DFT results

rev-vdW-DF2 gives SiHI2 adsorbed on Si-terminated Mo3Si(110) precovered with 17.7 Mo per nm² (1.35 nm² cell) (remark: this method missed its lab check on clean surfaces; an adsorbed state may be short-lived) a formation energy (against HI(g), SiH4(g) and H2(g)) of -4.59 eV. r2SCAN+rVV10//rev-vdW-DF2 gives c-CCCH₂CH₂CCCH₂CH/Ir(100) (remark: the same calculation in rev-vdW-DF2 missed its lab check) a formation energy (against CH4(g) and H2(g)) of 7.09 eV.